Formula & Space group & Case & Method & Remark & Result \\
\hline
HfO$_{2}$ & Pca2$_{1}$ & Si$_{\mathrm{Hf}}$–Ti$_{\mathrm{Hf}}$ pair, -3 charge state, S = 3/2, symmetry close to C1 & r2SCAN on HSE06 geometries & a state with opposed spins is lower; the ground state is unsure; the electron may be partly the host's own & total net spin on hafnium atoms 0.18 electrons; total net spin on oxygen atoms 0.61 electrons; total net spin on silicon atoms 0.61 electrons; total net spin on titanium atoms 1.60 electrons \\
α-cristobalite SiO$_{2}$(101) with 4.9 single Si-OH groups per nm² & - & reaction O-AlEt2* + OH → O-AlEt(OH)* + Et (ligand's substitution by a radical; following O-H* + AlEt3 → O-AlEt2* + C2H6; the grafted Al is bonded to one O and one OH of the surface), periodic surface cell, 1.63 nm² & rev-vdW-DF2//r2SCAN+rVV10 & not checked against measurements & saddle-point energy relative to the separated reactants -2.76 eV; E$_{a}$,rev (from adsorbed products) 0.05 eV; overall activation energy, largest rise from any state to a later one, with desorption included 0.36 eV \\